r²SCAN gives Zr3RhGa5 [P-62m, no. 189] an interband imaginary permittivity ε″ at 3 eV of 19 and an interband imaginary permittivity ε″ at 5 eV of 11. r²SCAN gives Zr3Ni8Au [P3m1, no. 156] a density of states at the Fermi level with spin-orbit coupling of 0.71 per eV per atom.